Computed values

[HSE06] monoclinic ZrO2, titanium substituting for zirconium complexed with nitrogen substituting for oxygen, charge +2, spin 1/2, on the O site with 3 Zr at a mean 2.09 Å, about C1 symmetry, nucleus: N with 1 O at 1.36 Å, 1 Ti at 2.02 Å and 1 Zr at 2.37 Å, part of the defect and with the most spin: ¹⁴N A-tensor eigenvalue of smallest magnitude = -4.09 MHz, ¹⁴N A-tensor eigenvalue of intermediate magnitude = -9.65 MHz, ¹⁴N hyperfine A-tensor eigenvalue with the largest absolute value = 114 MHz, core contribution to A_iso(¹⁴N) = -41.8 MHz
[HSE06] an O vacancy with added H near the interface of SiO2 on the polar faces of 4H-SiC, 3.1 Å into the amorphous SiO2 from interface 1, the Si face, (0001), of 4H-SiC against SiO2 (remark: one site in one model; not checked against measurements): passivation reaction energy referenced to H2 molecules, with the Fermi level at midgap of 4H-SiC (negative = exothermic) = -0.45 eV
[optB88-vdW//rev-vdW-DF2] the reaction CNH2* → NH2* + C* on Co/Si-terminated CoSi2(110) (remark: the same calculation in rev-vdW-DF2 missed its lab check): Ea from the adsorbed reactant = 1.53 eV
[LAK on r2SCAN geometries] In-Ga-Zn oxide (amorphous, 2:1:3 metal atomic ratio), O atom (bonded to 1 In, 1 Ga and 2 Zn; 3.46 Å from the defect) at interstitial H (charge -1; as H on metal; nearest metals Zn at 1.6 Å, Zn at 1.7 Å, Zn at 2.8 Å, Zn at 2.8 Å and Ga at 3.0 Å) (remark: such values missed their lab check; a learned potential made the glass; usually not the lowest form at this charge): C_Q(¹⁷O) = 1.58 MHz
[r2SCAN] α-quartz SiO2 (P3221), potassium interstitial complexed with boron substituting for silicon, charge 0: Si Bader charge (one atom, 4.2 Å from the defect center) = 3.23 e
[PBE0-D3(BJ)/SMD//B3LYP-D4] the aqueous oxidation of the Si-Si bond of SiH(SiH3)(OH)-SiH3 (a cluster model of silicon) by H2O2 with HCl, 3 further explicit waters, etchant at 1 mol/L, its parts already together, multistep oxidation (remark: this method missed its lab check): Gibbs free energy of association of the separated reactants into the reactant complex at 25 °C = 11.3 kJ mol⁻¹, ΔG‡(TS1) relative to separated reactants (Si–O formation + 2 H transfers, 25 °C) = 52.9 kJ mol⁻¹, free energy of the adduct intermediate relative to the isolated reactants at 25 °C = 43.9 kJ mol⁻¹, Gibbs energy of the second transition state relative to the separated reactants (2 Si-O bonds form, Si-Si breaks, O-O breaks and H transfer, 25 °C) = 97.3 kJ/mol, ΔGPC relative to isolated reactants (T = 25 °C) = -498.7 kJ mol⁻¹
[PBEsol ΔSCF on r2SCAN+rVV10 geometries] hydroxyl-terminated bixbyite Y2O3(111) with 3.1 bridging OH groups per square nanometer, surface Y atom (bonded to 5 O, and to Cl of the adsorbate; 1.5 Å below the adsorbate-free surface's top heavy atom; one of 3 alike) beside the adsorbed product of the step O-H* + TiCl4 → O-TiCl3* + HCl, coverage 0.52 per nm² (remark: its lab check passed, but had no case like this; its calibration, in a metal, may not carry over; the product may have lower forms; less sure for a transition metal in a compound): binding energy Eb of the yttrium 3d5/2 level with respect to the vacuum level of the surface without adsorbates (calibrated to one measured line) = 160.21 eV
[PBEsol] Ti2AlC (P63/mmc), MAX-phase structure, in shear on (0001) along [2-1-10], other stresses relaxed (remark: not checked against measurements): engineering shear strain γm corresponding to the stress maximum = 14 %
[r2SCAN] amorphous In-Ga-Zn oxide (In:Ga:Zn = 2:1:2), In atom (bonded to 5 O; 3.37 Å from the defect) at an O vacancy (charge 0; the missing O was bonded to 2 Ga and 1 Zn; nearest metals Ga at 1.3 Å, Zn at 1.9 Å, Ga at 2.7 Å, Zn at 2.8 Å and In at 3.4 Å) (remark: such values missed their lab check, which had only other elements; a learned potential made the glass; includes a lasting rearrangement of the glass): nuclear quadrupole interaction constant C_Q(¹¹⁵In) = -178 MHz, EFG tensor asymmetry = 0.28
[rev-vdW-DF2//r2SCAN+rVV10] Si(100)-(2×1) surface with every surface dimer terminated by one Cl per atom, etch step (*Si)2(*SiCl)SiCl + Br(g) → Si-Br-Si, with the radical bridging the two atoms whose bond has parted (Br• breaking the Si-Si dimer bond), 1.18 nm² cell (remark: r2SCAN+rVV10 missed its lab check on barriers; a barrierless path may exist; other bonds change too; semilocal DFT tends to lower or remove radicals' barriers; the path was followed in a higher electronic state; the saddle covers only part of the step): energy barrier from the adsorbed state = 0.04 eV
[r2SCAN] rhombohedral LaAlO3, gadolinium substituting for lanthanum: shortest Gd–O separation, defect charge 0 = 2.39 Å, Δr(Gd) from the lattice site, q = 0 = 0.04 Å
[r2SCAN on HSE06 geometries] diamond-cubic Ge (Fd-3m), Mn on Ge's site, at the measured lattice, charge -1, spin 2, about Cs symmetry, nucleus: Ge with 3 Ge at 2.42 to 2.46 Å and 1 Mn at 2.46 Å, 2.46 Å from the atom with the most spin, mean of 2 alike (remark: the isotropic part lacks core polarization): ⁷³Ge Fermi contact hyperfine interaction = 5.16 MHz, ⁷³Ge anisotropic hf coupling A_aniso (A∥ = A_iso + 2A_aniso) = 0.65 MHz
[ωB97M-V/C-PCM//B3LYP-D4 with no outer waters] the aqueous half-reaction [TiF(OH)(H2O)4]²⁺ + H⁺ + e⁻ ⇌ [TiF(H2O)5]²⁺ (remark: the same calculation in ωB97M-V/SMD missed its lab check): standard-state reduction potential referenced to SHE = 0.70 V
[r2SCAN] Ru-site Ni at the commensurate RuAl(110)/3C-SiC(111) heterointerface, Si-terminated on the SiC side, most stable site, one solute atom per 1.64 nm², matched at 13:20 surface cells, rotated by 16.1°, SiC strained by 0.8% and -1.3% (remark: an idealized interface, with no sites tried inside the SiC): shortest Ni–Si interatomic distance involving the solute = 2.33 Å, shortest Ni–Al interatomic distance involving the solute = 2.46 Å, shortest Ni–Ru interatomic distance involving the solute = 2.85 Å, Bader partial charge of the Ni impurity atom = -1.19 e, site volume of the Ni solute from Voronoi tessellation = 13.5 Å^3
[PBEsol on HSE06 geometries] zinc-blende SiGe (F-43m), Ag on Si's site, an ordered alloy, charge -2, spin 1/2, about C1 symmetry, nucleus: Ag with 4 Ge at 2.44 to 2.49 Å, part of the defect, 2.49 Å from the atom with the most spin: net unpaired spin inside the atomic Voronoi polyhedron = 0.130 electrons
[r2SCAN+rVV10] initially unpassivated ZrN(100) with fluorine adsorbed to an areal density of 19.1 atoms/nm², 0.84 nm² cell (remark: a rebuilt layer, which a real surface needn't reach; from a provisional projection; the slab may be too thin): ⟨ICOHP⟩ of F–Zr bonds, added F bound to 2 Zr = -3.63 eV, ICOBI bond index of the F–Zr bonds, averaged over added F with Zr coordination number 2 = 0.40